SevenNet-l3i5 (machine-learned potential) predicts that Y2IrNiAl in Imm2, no. 44 has a bulk modulus B$_{0}$ of 100 GPa.